At the r2SCAN+rVV10 level, Si(OEt)4 adsorbed on 4H-SiC(0001), with one H on each top Si atom (molecularly adsorbed at 0.64 per nm²) (remark: not checked against measurements) shows an adsorption energy (negative if bound) of -0.55 eV.